DFT results

crystal	space group	system	functional	remark	result
CoRhAl	P3m1	-	PBEsol	-	lattice constant a 2.697 Å; lattice constant c 6.015 Å; density 8.277 g/cm³; mean distance to the nearest neighbour 2.502 Å; shortest distance between two atoms 2.469 Å
tantalum monocarbide	P63mc	(11-20) surface, 8.6 Å thick film	PBEsol	doubtful: the average over energy may be far from the value at the Fermi level itself, and can even change the other way	density of states within about 0.2 eV of the Fermi level 0.474 states/eV per atom